DFT results

Task: estimate the DFT (r2SCAN) result for substitutional mercury on the gold site (site 2 of 5) in tetragonal Ag₃AlAu₁₂ (space group P4/mmm, #123) (1 out of 24).
Answer: substitution energy E_sub 0.70 eV

Task: estimate the HSE06+D3(BJ) result for monoclinic Nb₂S₆V (space group Cm, #8) (remark: doubtful: the reference from which the result counts may be unsound).
Answer: mixing energy relative to NbS₂ and VS₂ in the R3m structure -25.11 meV/atom

Task: estimate the DFT (r2SCAN) result for tetragonal AgGa₂Rh₂ (space group P4/mbm, #127).
Answer: density of states within about 0.2 eV of the Fermi energy 0.342 states/eV per atom

Q: What does DFT (r2SCAN) give for Sc3MgO (space group Pm-3m)?
A: The average volume per atom is 18.0 Å3/atom.

Task: estimate the PET-MAD-S 1.6 (machine-learned potential) result for GeSiC3 (space group Imm2).
Answer: formation energy from the elements 0.54 eV atom⁻¹

Q: What does vdW-DF3-opt1 give for a (100)-oriented surface of orthorhombic AuPt (space group Cmmm, #65) (thickness t = 5.6 Å) (remark: doubtful)?
A: The density of states within about 0.2 eV of the Fermi energy is 0.761 states/eV per atom.

Q: What does HSE03 give for an isolated sheet of rhombohedral GeSb₂Se₄ (space group R3m, #160) (1-layer)?
A: The theoretical lowest direct bandgap is 0.575 eV.

Q: What does HSE03 give for a (110) slab of Ba₂InZn (thickness ≈ 14 Å, Ca substituted for the outermost Ba)?
A: The theoretical electronic band gap is 0.00 eV.

Q: What does DFT (PBEsol) give for substitutional indium on the palladium site in trigonal Pd₂PtZn₃Zr₃ (space group P31m, #157) (1 out of 6)?
A: The density of states within about 0.4 eV of the Fermi energy is 0.666 states/eV per atom.

Task: estimate the hybrid DFT (HSE06) result for a neutral Ta-on-Nb antisite in TaNbCo3Al3 (space group P4mm) (32-atom cell, from the pure elements) (remark: doubtful: it includes the strain energy of another functional's geometry).
Answer: ΔEf 0.20 eV

Task: estimate the PBEsol+DMFT result for orthorhombic B₂CoFe (space group Pmc2₁, #26).
Answer: theoretical electronic band gap 0.00 eV

Task: estimate the hybrid DFT (HSE06) result for neutral interstitial arsenic in tetragonal AsSr₂ (space group I4/mmm, #139) (supercell of 30 atoms) (remark: doubtful).
Answer: net magnetic moment of the simulation cell (spin only) 1 μ_B

Task: estimate the PET-OMat-S (machine-learned potential) result for a neutral indium vacancy (next to 4 Sb) in trigonal Al₃In₃PSb₅ (space group P3m1, #156) (pure-element reservoirs, 36-atom supercell).
Answer: ΔEf 1.70 eV

Task: estimate the optB86b-vdW result for the (010) surface of Cs2PdS2 (space group Immm) (18.4 Å film).
Answer: electron affinity 3.13 eV

Q: What does DFT (r2SCAN) give for a neutral sulfur-on-selenium antisite in a sheet of SSeSn (supercell of 24 atoms)?
A: The electron affinity is 5.23 eV.

Q: What does DFT (PBEsol) give for tetragonal Np₂OS (space group P4/mmm, #123)?
A: The net magnetization is 1.76 μB per atom.

Q: What does DFT (PBEsol) give for a (001)-oriented surface of orthorhombic AgPd₄ (space group Immm, #71) (thickness t = 6.9 Å)?
A: The density of states within about 0.2 eV of the Fermi energy is 1.868 states/eV per atom.

Q: What does DFT (PBEsol) give for a (11-20)-oriented surface of hexagonal Ca₅Mg (space group P-6m2, #187) (thickness t = 7.6 Å) (remark: doubtful)?
A: The density of states within about 0.2 eV of the Fermi energy is 1.199 states/eV per atom.

Q: What does r²SCAN+SOC give for substitutional selenium on the tellurium site in monoclinic CuSc₄Te (space group P2₁/m, #11) (1 out of 4) (remark: doubtful: it includes the strain energy of another functional's geometry)?
A: The substitution energy E_sub is -0.61 eV.

Task: estimate the DFT (PBEsol) result for tetragonal NiPt₂ (space group I4/mmm, #139).
Answer: density of states within about 0.2 eV of the Fermi energy 1.530 states/eV per atom, ⟨vF⟩ 3.446 10⁵ m/s, spin polarization near EF -34.63 %, largest local magnetic moment (spin contribution) 0.758 μ_B and local orbital moment on the most magnetic species 0.021 μ_B

Q: What does TASK give for a neutral iron-on-magnesium antisite in orthorhombic AlFeMgO₄ (space group Imma, #74) (supercell of 28 atoms) (remark: doubtful: the moment doesn't fit the electron count, so bands are partly filled on this k-mesh)?
A: The net magnetic moment of the simulation cell (spin only) is 4.455 μ_B and the largest local magnetic moment (spin contribution) is 4.144 μ_B.

Q: What does hybrid DFT (HSE06) give for tetragonal Fe₂MoV₅ (space group I4/mmm, #139)?
A: The bulk elastic modulus is 243 GPa.

Q: What does SevenNet-0 (machine-learned potential) give for a neutral oxygen vacancy in trigonal O₆SbTeTl (space group P312, #149) (pure-element reservoirs, 27-atom supercell)?
A: The ΔEf is 2.34 eV.

Task: estimate the revPBE0 result for a neutral potassium vacancy in cubic K₂N₆NiO₁₂Pb (space group Fm-3, #202) (supercell of 44 atoms).
Answer: theoretical electronic gap between occupied and empty levels 0.000 eV, net magnetic moment of the simulation cell (spin only) 3 μ_B and largest local magnetic moment (spin contribution) 1.457 μ_B